DFT results

Zr32N43 (No. 2) was studied in r2SCAN, where its K_0 equals 183 GPa.